Crystal & Space group & Functional & Interband ε2 (0.5 eV) & Interband ε2 (0.75 eV) & Interband ε2 (1 eV) & Interband ε2 (1.25 eV) & Interband ε2 (1.5 eV) & Interband ε2 (2 eV) \\
\hline
tetragonal intermetallic Zr$_{3}$Cu$_{2}$ & P4/mmm & DFT (r2SCAN) & 87 & 65 & 38 & 31 & 25 & 17 \\